{"formula": "Sc3Au", "sg": "No. 62", "xc": "r2SCAN meta-GGA", "real part of the dielectric constant at a wavelength of 633 nm": -2.7, "Im(ε) at 633 nm": 17}
{"formula": "Zr2Au2Ga3", "sg": "Cmcm", "xc": "r2SCAN meta-GGA", "ρλ along the worst axis [×10⁻¹⁶ Ω m²]": 30.0}
{"formula": "CeCd3P3", "sg": "No. 194", "xc": "r2SCAN meta-GGA", "hole effective mass mh* in the (001) plane [m_e]": 42}
{"formula": "Ti2Co2IrPtZn2", "sg": "No. 115", "xc": "r2SCAN meta-GGA", "theoretical band gap with SOC [eV]": 0.00}